| Crystal | Case | Theory | Remark | E$_{diss}$ at 0 K [eV] |
|---|---|---|---|---|
| gas-phase unimolecular decomposition of the HfOI$_{2}$ cation to HfOI + I⁺ | - | ωB97M-V//ωB97X-D3(BJ) | not checked against measurements; includes a large, rough spin-orbit shift | 4.48 |
| gas-phase dissociation WO2(OMe)⁺ → WO(OMe) + O⁺ | - | ωB97M-V//ωB97X-D3(BJ) | not checked against measurements | 12.08 |
| gas-phase dissociation Zn(SMe)2⁻ → Zn(SMe)⁻ + SMe | - | ωB97M-V//ωB97X-D3(BJ) | not checked against measurements | 2.20 |
| gas-phase dissociation InMe2(tBu)⁻ → InMe(tBu) + CH3⁻ | - | ωB97M-V//ωB97X-D3(BJ) | not checked against measurements | 3.03 |
| the gas-phase dissociation B(iPr)Cl2⁻ → B(iPr)Cl⁻ + Cl | - | ωB97M-V//ωB97X-D3(BJ) | not checked against measurements | 4.59 |
| reaction RhCl2(NH2)⁺(g) → RhCl(NH2)⁺(g) + Cl(g) | - | ωB97M-V//ωB97X-D3(BJ) | not checked against measurements | 2.17 |
| gas-phase elimination of atomic bromine from WO$_{2}$Br⁺ yielding WO$_{2}$⁺ | - | ωB97M-V//ωB97X-D3(BJ) | not checked against measurements | 3.50 |
| gas-phase dissociation SnH2(NCMe)⁺ → SnH(NCMe) + H⁺ | NCMe: acetonitrile | ωB97M-V//ωB97X-D3(BJ) | not checked against measurements | 9.16 |